Computed values

Compound	Symmetry	Case	Theory	Remark	Result
t-phase Hf0.75Zr0.25O2 (P42/nmc) with 3.12% Mg (cation-site basis) and 1.56% compensating O vacancies (O-site basis)	-	zero pressure, one Hf23Zr8MgO63 SQS	DFT-HSE06	not checked against measurements	⟨ε_∞⟩ 4.46
SiO2 (amorphous, surface OH: 4.1 nm⁻²)	-	band of the bend of OH bonded to Si (mixed with the Si-O stretch of OH bonded to Si; motion of the slab's own bonds; the 3rd highest in wavenumber of 3 such; 3 modes per cell), supercell cross-section 1.5 nm²	DFT-PBEsol	such values missed their lab check in r2SCAN+rVV10; one small patch, and a learned potential made the glass; less sure, as it couples to atoms that were held	intensity-weighted band center in the harmonic approximation 836 cm^-1
the reaction MoOBr* → MoBr* + O* on Si-terminated Mo3Si(110) precovered with 8.9 O per nm²	-	1.35 nm² cell	harmonic transition-state theory on r²SCAN+rVV10//rev-vdW-DF2	the same calculation in rev-vdW-DF2 missed its lab check on clean surfaces' barriers; the surface itself rearranges; the layer rearranges into a lower form than its reference; the layer has a lower arrangement that the search missed; the layer rearranges into a higher form than its reference, and a lower one may exist	log10 of the reverse rate constant in s⁻¹ at 300 °C, per site at unit coverages 7.7
cubic W	No. 223	manganese impurity atoms dissolved	optB86b-vdW on r²SCAN geometries	the same calculation in r2SCAN missed its lab check on differences between solutes	activation energy for vacancy-mediated diffusion at equilibrium, referenced to the most stable site 6.29 eV
bixbyite In2O3	No. 206	Os incorporated on the In sublattice, charge +3, spin 1, on the In site with 6 O at a mean 2.19 Å, about C2 symmetry, nucleus: In with 6 O at 2.10 to 2.34 Å, 3.41 Å from the atom with the most spin, mean of 2 alike	PBEsol on HSE06 geometries	-	¹¹⁵In nuclear quadrupole coupling constant 177 MHz; N↑ − N↓ in the atom's Voronoi cell 0.014 electrons
thermal ALD of Mo on Mo(111) using MoCl4 and Si2H6	-	doses: 10 Pa for 2 s then 100 Pa for 10 s, with 5 s purges	a mean-field microkinetic model on rev-vdW-DF2 (worse than guessing on published processes)	this model missed its lab check; some by-products' volatility is assumed; the precursor may go on decomposing, so the real window may end far lower; the film may be impure; by-products leave only because the model's crowding weakens their binding	minimum temperature of the ALD window, scanned from 50 to 400 °C 375 °C; upper temperature limit of the ALD window (scanned from 50 to 400 °C) 400 °C
step in which adsorbed CH2CHCHO and adsorbed O react to give adsorbed CH2CHCO and adsorbed OH on Ni(111)	-	-	optB88-vdW//rev-vdW-DF2	the same calculation in rev-vdW-DF2 missed its lab check	barrier height from the separately adsorbed reactants 1.49 eV
a Si dangling bond (backed by two Si and one O) near the interface of Al2O3 on Si(001)	-	0.6 Å into the Si from interface 1, the upper (001) face of Si against Al2O3, total charge 0, reaction: among the atoms of Si-H + HCl, a step that breaks Si-H and O-H and forms Si-Cl, Al-O and H-H	r²SCAN+rVV10	one path at one site in one model; the products have a lower arrangement; not checked against measurements	total-energy change from initial to final state 0.43 eV
gas-phase protolysis Ti(N(CH3)2)3Cp + N2H4 → Ti(N(CH3)2)2(NH2NH)Cp + HN(CH3)2	-	-	transition-state theory with Eckart tunneling on ωB97M-V//ωB97X-D3(BJ)	this method missed its lab check on rates	log10 P_rxn (per collision, T = 100 °C, high-pressure limit) -17.1; log10 P_rxn (per collision, T = 200 °C, high-pressure limit) -15.1; log10 P_rxn (per collision, T = 300 °C, high-pressure limit) -13.7; log10 P_rxn (per collision, T = 400 °C, high-pressure limit) -12.7
diamond cubic Si	Fd-3m	Au on Si's site next to interstitial Fe, charge -1, spin 2, about Cs symmetry, nucleus: Fe with 9 Si at 2.41 to 2.88 Å and 1 Au at 2.53 Å, part of the defect and with the most spin	PBEsol on HSE06 geometries	transition-metal guests' couplings missed their lab check; the ground state is unsure; another electronic state than HSE06's; not a gapped ground state in this method; the orbital term is left out, and may be large	isotropic ⁵⁷Fe hyperfine coupling constant A_iso 1.03 MHz; axial component T of the ⁵⁷Fe hyperfine tensor (A∥ = a_iso + 2T) -0.09 MHz
initially unpassivated silver (100) surface with oxygen adsorbed to an areal density of 18.1 atoms/nm²	-	reaction 1/2 O2(g) → O(surface), 1.33 nm^2 surface supercell	r²SCAN+rVV10	this method missed its lab check; a rebuilt layer, which a real surface needn't reach; the slab may be too thin	average reaction energy from zero to this coverage -0.56 eV; mean energy of reaction for raising the coverage from 12.0 per nm² to this value -0.43 eV
H_i close to the Si(001)–Si3N4 boundary	-	position 0.4 Å into a-Si3N4 from interface 1, 1 N nearest neighbours at charge +1, 1 Si nearest neighbours at charge -1, E_F at the top of the Si valence band, chemical potential set by H2 molecules	DFT-HSE06	one site in one model; its depth differs with its charge; not checked against measurements	formation energy (q = +1) -0.39 eV
monoclinic ZrO2	P21/c	Pt on Zr's site, charge +2, spin 1, about C1 symmetry, nucleus: O with 1 Pt at 1.93 Å and 2 Zr at 2.12 to 2.20 Å, 2.66 Å from the atom with the most spin	DD-PBE0 on HSE06 geometries	a lower, rearranged state exists	a_iso(¹⁷O) -4.18 MHz; uniaxial hyperfine constant b of the oxygen-17 nucleus (A∥ = a + 2b) -9.15 MHz; ¹⁷O quadrupole coupling constant -7.95 MHz; N↑ − N↓ in the atom's Voronoi cell 0.112 electrons
cubic InAl3P4	No. 215	Li incorporated on the Al sublattice, ordered alloy, elemental reference states for all atomic chemical potentials	rev-vdW-DF2 with HSE06 band edges	not checked against measurements	defect formation enthalpy with the Fermi energy at midgap 1.72 eV; defect charge state q (E_F at midgap) -2 e
breaking of the Hf-O bond by HCl(aq) in hafnium silicate modeled as the cluster Hf(OSiH3)2(OH)-OSiH3	-	pathway with the new ligand coordinating to the metal first, 3 additional explicit waters, preformed etchant complex at 1 mol/L	r²SCAN-D4/SMD//B3LYP-D4	this method missed its lab check; includes the metal's uptake of water; the metal may hold too few waters; forms with a further bridge, which can be much lower, were left out	Gibbs free energy of the product complex relative to the separated reactants at 25 °C -44.5 kJ mol⁻¹
gas-phase ligand exchange MgCp2 + AlH3 → MgHCp + AlH2Cp	-	-	ωB97X-D3(BJ)	-	Mg–C bond distance (reacting bond, first reactant) 2.32 Å; Mayer bond index for the Mg-C bond that reacts in the first reactant 1.33; Mg partial charge in the first reactant (Hirshfeld scheme) 0.49 e; Al–H bond length (reacting bond, second reactant) 1.59 Å; Al–H Mayer bond order in the second reactant (reacting bond) 0.95; Hirshfeld charge of the aluminum atom in the second reactant 0.49 e
Al(iPr-amd)(CH3) adsorbed on Al/Cu-terminated θ-CuAl2(101)	-	iPr-amd: N,N'-diisopropylacetamidinate	RPBE//rev-vdW-DF2	the same calculation in rev-vdW-DF2 missed its lab check	formation energy referenced to solid Al and gas-phase CH4, NH3 and H2 8.35 eV
baddeleyite-type HfO2	-	La-Nb pair (La_Hf–Nb_Hf), charge +1, spin 1/2, about C1 symmetry, nucleus: Nb with 7 O at 1.87 to 2.27 Å, part of the defect, 4.62 Å from the atom with the most spin	DFT-HSE06	transition-metal guests' couplings missed their lab check	smallest-magnitude principal value of the ⁹³Nb hyperfine tensor 0.03 MHz; ⁹³Nb principal hyperfine coupling constant of intermediate magnitude -0.50 MHz; largest-magnitude ⁹³Nb A-tensor eigenvalue -0.67 MHz; core-polarisation (CP) term in the isotropic HFCC of niobium-93 0.00 MHz
theta-Al2O3 (001) slab model (space group C2/m, 6 cation layers, no substrate)	-	indexed using lattice parameters 11.8, 2.9 and 5.6 Å, applied biaxial strain of -2%, nothing adsorbed	r²SCAN+rVV10	not checked against measurements	ECN of cation layer 1 from each surface, averaged over the two sides 4.0
V_O defect in the interface region of HfO2 on Ge(001)	-	within the amorphous HfO2 layer, 5.7 Å from its boundary with the upper (001) face of Ge (interface 1), bonded neighbors of the site: 3 Hf	HISS	one site in one model; shallow levels aren't counted; a lower structure may be missing	equilibrium charge state for any Fermi level position in the Ge gap 2 e
InP	-	N-vacancy pair (N_P–V_In), charge -2, spin 1/2, about Cs symmetry, nucleus: P with 4 In at 2.56 to 2.58 Å, 4.04 Å from the atom with the most spin	DD-PBE0 on HSE06 geometries	-	N↑ − N↓ in the atom's Voronoi cell 0.042 electrons
amorphous indium tin zinc oxide (In:Sn:Zn = 4:1:1 in atomic ratio) with interstitial hydrogen	-	-	DFT-HSE06	a learned potential made the glass; not checked against measurements; the RPA puts such levels lower in energy; some of its traps are shallow in r2SCAN, and may ionise in a larger cell	standard deviation of the ε(+1/-1) transition level across defect sites 0.25 eV; σ of ε(+1/-1) over sites, after any downhill hop at each charge 0.26 eV
amorphous In-Ga-O with In:Ga = 1:2	-	O atom (bonded to 1 In and 2 Ga; 3.08 Å from the defect) at an O vacancy holding one H (charge +1; as H on metal; the missing O was bonded to 2 Ga; nearest metals Ga at 1.8 Å, Ga at 2.0 Å, Ga at 2.7 Å, In at 3.3 Å and In at 3.6 Å)	DFT-r2SCAN	not checked against measurements; a learned potential made the glass; without the cell's charged background, about 0.2 eV higher per unit of positive charge; with the core hole its sign may differ	initial-state ΔBE(O 1s) vs. the O mean in the defect-free film 0.35 eV; O 1s binding energy shift in the initial-state approximation, relative to the same atom without the defect 0.33 eV
hydroxylated MgO(111), with 13.1 bridging OH per nm²	-	surface O atom (bonded to H and 3 Mg, and to Zr of the adsorbate; donating an H bond to Cl; 0.2 Å above the adsorbate-free surface's top heavy atom; one of 3 alike) beside intact adsorbed ZrCl4, coverage 1.09 per nm²	r²SCAN+rVV10	-	internuclear distance of the oxygen-hydrogen bond 0.97 Å; distance from O to its nearest bonded Mg neighbour 2.07 Å; longest O-Mg bond distance 2.29 Å; d(O–Zr_ads) 2.30 Å; donated H-bond length (H···Cl) 2.21 Å